m-Li$_{2}$ZrO$_{3}$
functional: HSE06
magnetic moment: 0.00 μ_B/atom

Ca$_{3}$SnBr$_{8}$ (space group R$\bar{3}$m)
functional: r²SCAN+rVV10
magnetic moment: 0.00 μ_B/atom

Be$_{3}$Hf$_{2}$O$_{7}$ (space group P$\bar{4}$2$_{1}$m)
functional: r²SCAN
magnetic moment: 0.00 μ_B/atom

Ti$_{3}$Os$_{4}$Si (space group Im$\bar{3}$m)
functional: r²SCAN
magnetic moment: 0.00 μ_B/atom

Li2HgS2 (space group Pna21)
functional: r²SCAN+rVV10
magnetic moment: 0.00 μ_B/atom

Ba3SnS5 (space group Pnma)
functional: r²SCAN
magnetic moment: 0.00 μ_B/atom

Ir$_{3}$Pt$_{5}$P$_{3}$ (space group I4$_{1}$md)
functional: PBEsol
magnetic moment: 0.00 μ_B/atom

Ti$_{2}$PdSn (space group Fm$\bar{3}$m)
functional: PBEsol
magnetic moment: 0.00 μ_B/atom

Ta2NiOs3Rh2 (space group P4mm)
functional: r²SCAN
magnetic moment: 0.00 μ_B/atom

CsTa34S4 (space group P4/mmm, #123)
functional: r²SCAN
magnetic moment: 0.00 μ_B/atom

gray Se
functional: r²SCAN+rVV10
magnetic moment: 0.00 μ_B/atom

CsB$_{4}$O$_{6}$ (space group R$\bar{3}$c)
functional: r²SCAN
magnetic moment: 0.00 μ_B/atom

MgV$_{2}$O$_{6}$ (space group R$\bar{3}$)
functional: r²SCAN
magnetic moment: 0.00 μ_B/atom

TiMoC$_{2}$ (space group I4$_{1}$/amd)
functional: r²SCAN
magnetic moment: 0.00 μ_B/atom

Li$_{2}$InAlTeSe$_{3}$ (space group Pc)
functional: r²SCAN+rVV10
magnetic moment: 0.00 μ_B/atom

Ti$_{2}$Ga$_{2}$O (space group P6$_{3}$/mmc)
functional: r²SCAN
magnetic moment: 0.00 μ_B/atom